When SrHfS4 [P21] is calculated with r2SCAN+rVV10, the formation energy is -1.67 eV per atom.
When HfNiBeS₄ [Pnma] is calculated with r2SCAN+rVV10, the formation energy is -1.18 eV per atom.
When PdMnGe [P6̄2m] is calculated with r2SCAN, the formation energy is -0.40 eV per atom.
We ran r2SCAN on LuScVFe3 [P63mc] and found that its formation energy is -0.08 eV per atom.
We ran r2SCAN on WGa₂N₄ [I4̄2d] and found that its formation energy is -0.45 eV per atom.
We ran r2SCAN on PtSrSe₂ [P2₁/c] and found that its formation energy is -1.34 eV per atom.
When Mn₂BaSbP [I4mm] is calculated with r2SCANh, the formation energy is -0.93 eV per atom.
We ran r2SCAN+rVV10 on Mo4Te3 [P21/m] and found that its formation energy is -0.15 eV per atom.
We ran r2SCAN on Fe₂Ho₂Si₂C [C2/m] and found that its formation energy is -0.63 eV per atom.
We ran r2SCAN+rVV10 on KNbMoO6 [P4bm] and found that its formation energy is -2.50 eV per atom.
We ran r2SCAN+U on ScMnCdHoO₆ [F4̄3m] and found that its formation energy is -2.58 eV per atom.
We ran r2SCAN on Sc3In3(NO3)2F16 [P-1] and found that its formation energy is -2.73 eV per atom.